Computed values

compound, space group, method, G-modulus [GPa], tensile modulus [GPa]
Ta48MnSi15, P1, r²SCAN, 83, 221
EuBi10HfGe12Te36, "C2, no. 5", r2SCAN+rVV10, 13, 33